inward S diffusion at Nb(110), 1.6 S/nm², most stable site at depth ≤ 2.15 Å → most stable site at 2.15–4.3 Å depth / r2SCAN+rVV10 on rescaled rev-vdW-DF2 geometries (remark: not checked against measurements; a host atom moved far off its site) / overall classical barrier height (ZPE excluded) 2.00 eV